DFT results

| Crystal | Symmetry | Functional | Hole effective mass (harmonic mean over directions) [mₑ] |
|---|---|---|---|
| InTeI | P21/c | PBE+D3(BJ) | 0.533 |
| ZnSiN2 | R3m | PBE+D3 | 0.535 |